Calculated properties

the reaction CHCH2OH* + O* → CCH2OH* + OH* on Ru(0001) was studied in r2SCAN+rVV10//rev-vdW-DF2 (remark: not checked against measurements), where its reaction energy (each species adsorbed separately) equals 0.26 eV.
the reaction H₂* + Cl* → HCl* + H* on Mo(110) was studied in r2SCAN+rVV10//rev-vdW-DF2 (remark: not checked against measurements), where its reaction energy (each species adsorbed separately) equals 1.55 eV.
the elementary step CH₂CH(CH₂)O* + O* → CH₂CH(CH)O* + OH* on Ir(111) was studied in rev-vdW-DF2 (remark: not checked against measurements), where its reaction energy (each species adsorbed separately) equals 0.75 eV.
Within r2SCAN+rVV10//rev-vdW-DF2, H loss from CH₂C* to give CHC* and H* on Si-terminated C49-TiSi₂(021) (a axis shortest, b axis longest) (remark: not checked against measurements) is found to have a reaction energy (each species adsorbed separately) of 0.05 eV.